DFT results

PrOBr(001)/CdTe(100) heterojunction by r²SCAN+rVV10 with HSE06 band edges (remark: 4f levels left out) → VBO (film − the substrate) -2.78 eV, CBO (film − the substrate) 1.31 eV
BaF2(111)/ThO2(111) heterojunction by r²SCAN+rVV10 with HSE06 band edges → VBO (film − the substrate) -2.48 eV, CBO (film − the substrate) 0.322 eV
Pm-3m BaSnO3(110) on Fm-3m HfO2(110) by r²SCAN+rVV10 with HSE06 band edges → VBO (film − the substrate) -0.538 eV, CBO (film − the substrate) -3.39 eV
KMgF3(110)/CeO2(110) heterojunction by r²SCAN+rVV10 with HSE06 band edges → VBO (film − the substrate) -2.75 eV, CBO (film − the substrate) 3.57 eV
ZnSnP2(110)/AlGaAs2(100) [zincblende (110)] heterojunction by r²SCAN+rVV10 with HSE06 band edges → VBO (film − the substrate) -0.101 eV, CBO (film − the substrate) -0.134 eV
Fm-3m NaCl(100) on P-4m2 CdZnTe2(001) [zincblende (100)] by r²SCAN+rVV10 with HSE06 band edges → VBO (film − the substrate) -3.41 eV, CBO (film − the substrate) 1.74 eV
monoclinic Ga2O3(100)/MgO(100) heterojunction by r²SCAN+rVV10 with HSE06 band edges → VBO (film − the substrate) -0.527 eV, CBO (film − the substrate) -3.05 eV
F-43m ScPdSb(100) on I4/mmm Sr3Ti2O7(001) by r²SCAN+rVV10 with HSE06 band edges → VBO (film − the substrate) 2.57 eV, CBO (film − the substrate) -0.479 eV